DFT results

## Sc2O (C2/c)
DFT-PBEsol results
net spin moment: 0.0 Bohr magnetons per atom

## rock salt TlBr
DFT-r2SCAN results
net spin moment: 0.0 Bohr magnetons per atom

## TaPtGa (Cmcm)
DFT-r2SCAN results
net spin moment: 0.0 Bohr magnetons per atom

## LiMnAg (P4/nmm)
DFT-r2SCAN results
net spin moment: 0.0 Bohr magnetons per atom

## Tl2Ru2O7 pyrochlore
DFT-r2SCAN results
remark: the magnetic order is undecided
net spin moment: 0.0 Bohr magnetons per atom

## Sr2OCl2 (Ibam)
DFT-r2SCAN results
net spin moment: 0.0 Bohr magnetons per atom

## ZnAs2Cl2 (R-3m)
r²SCAN+D4 results
net spin moment: 0.0 Bohr magnetons per atom

## CdAlBiTe (R3m)
r²SCAN+rVV10 results
net spin moment: 0.0 Bohr magnetons per atom